Calculated properties

1. Langmuir–Hinshelwood step ZrCpCl3* + AlI2* → ZrCpCl2* + AlClI2* on D0_23-type ZrAl3(110) with Al termination: rev-vdW-DF2 Zr-Cl distance in the transition state (breaking bond) 2.87 Å, Cl-Al distance in the transition state (forming bond) 2.65 Å, magnitude of the transition state's imaginary frequency (rigid slab) 12 cm-1, net Bader charge on the adsorbate in the transition state -1.67 e, zero-point correction to the forward barrier -0.01 eV
2. reaction ZrCpCl3* + H* → ZrCpCl2* + HCl* on Si-terminated ZrSi2(021) (axes c < a < b): rev-vdW-DF2 (remark: the barrier may be too low, as DFT didn't follow the whole path) Zr-Cl distance in the transition state (breaking bond) 3.83 Å, Cl-H distance in the transition state (forming bond) 1.36 Å, magnitude of the transition state's imaginary frequency (rigid slab) 40 cm-1, net Bader charge on the adsorbate in the transition state 0.05 e, zero-point correction to the forward barrier -0.03 eV